{"compound": "Ta₂CN", "space_group": "I4₁/amd", "method": "DFT (PBEsol)", "density of states within about 0.2 eV of the Fermi energy [states/eV per atom]": 0.411, "energy relative to the P3m1 phase [meV/atom]": -507.0}
{"compound": "CsScH₂P₂O₈", "space_group": "P2₁/c", "system": "ε_[100] = +4.5%, uniaxial", "method": "vdW-DF-C09", "remark": "doubtful: the result may have an error that comes from the set-up or the analysis", "electron band mass [m0]": 2.99}
{"compound": "PdAu₄", "space_group": "Immm", "method": "HSEsol", "calculated VBM–CBM gap [eV]": 0.00}
{"compound": "Y3PdIn5", "space_group": "P-62m", "method": "MACE-MPA-0 (machine-learned potential)", "formation enthalpy [eV per atom]": -0.58}
{"compound": "InGa5N3As3", "space_group": "Pmm2", "method": "r2SCAN meta-GGA", "density of states within about 0.4 eV of the Fermi energy [states/eV per atom]": 0.037, "shear modulus (VRH average) [GPa]": 58.86, "Young's modulus (Voigt–Reuss–Hill average) [GPa]": 148.4, "Poisson's ratio (Hill)": 0.261, "hardness (Vickers, empirical estimate) [GPa]": 8.888, "longitudinal wave velocity of the polycrystalline aggregate [km s⁻¹]": 5.561}
{"compound": "Fe₃Ni₅", "space_group": "R3̄m", "system": "+1.6% (0001) biaxial strain", "method": "DFT (PBEsol)", "V/N [Å^3/atom]": 10.9}
{"compound": "NaAcPb₂S₄", "space_group": "Fmmm", "method": "r2SCAN meta-GGA", "calculated VBM–CBM gap [eV]": 1.22}
{"compound": "MgGa₂SnN₄", "space_group": "Pmm2", "system": "ε_[010] = -2.4%, uniaxial", "method": "GLLB-SC", "calculated VBM–CBM gap [eV]": 1.75}
{"compound": "La₄Rh₄InPb", "space_group": "C2/m", "method": "r2SCAN meta-GGA", "average nearest-neighbor distance at the 4-coordinate Pb site [angstrom]": 2.834}
{"compound": "In3Se4", "space_group": "R-3m", "system": "at 4 GPa", "method": "HSE06+D3(BJ)", "calculated VBM–CBM gap [eV]": 0.00, "experiment": "In3Se4 (phase not stated): optical gap = 0.55 eV (approximate, self-doped n-type)"}
{"compound": "Si₂H₈NO₂P", "space_group": "P2₁/c", "method": "rVV10", "formation enthalpy [eV per atom]": -0.51}
{"compound": "Ni₂Cu₃", "space_group": "Immm", "system": "-1% (100) biaxial strain", "method": "SCAN+rVV10", "density of states within about 0.2 eV of the Fermi energy [states/eV per atom]": 0.853, "max. atomic spin moment ms [μB]": 0.455}